DFT results

Within r²SCAN+DMFT at 600 K with a fixed double counting, paramagnetic, Mn2RuP3 (space group Pnma) (double counting: fixed, bands: r2scan, kelvin: 600) is found to have a DMFT bandgap Eg in the PM phase of 0.0 eV, a max. long-lived local moment mz (DMFT, PM phase) of 1.23 μB and a largest equal-time local moment ⟨m_z²⟩^(1/2) from dynamical mean-field theory (DMFT) of 2.19 μB.
Within PBEsol+DMFT at 600 K with a fixed double counting, paramagnetic, Ni3AuS4 (space group R-3m) (double counting: fixed, bands: pbesol, kelvin: 600) is found to have a DMFT bandgap Eg in the PM phase of 0.0 eV, a mass enhancement m*/m from DFT+DMFT of 1.52, a linear specific-heat coefficient γ (DMFT, per f.u.) of 21.8 mJ/(mol K²), a max. long-lived local moment mz (DMFT, PM phase) of 0.31 μB and a largest equal-time local moment ⟨m_z²⟩^(1/2) from dynamical mean-field theory (DMFT) of 1.14 μB.
Within r²SCAN+DMFT at 600 K with a fixed double counting, paramagnetic, Pd3Pb2As (space group Cmc21) is found to have a DMFT bandgap Eg in the PM phase of 0.0 eV, a mass enhancement m*/m from DFT+DMFT of 1.00, a largest equal-time local moment ⟨m_z²⟩^(1/2) from dynamical mean-field theory (DMFT) of 0.74 μB and a max. long-lived local moment mz (DMFT, PM phase) of 0.00 μB.
FePd2 (space group Pnma) (double counting: fixed, bands: pbesol, kelvin: 600) was studied in PBEsol+DMFT at 600 K with a fixed double counting, paramagnetic, where its DMFT bandgap Eg in the PM phase equals 0.0 eV, its max. long-lived local moment mz (DMFT, PM phase) equals 2.99 μB and its largest equal-time local moment ⟨m_z²⟩^(1/2) from dynamical mean-field theory (DMFT) equals 3.11 μB.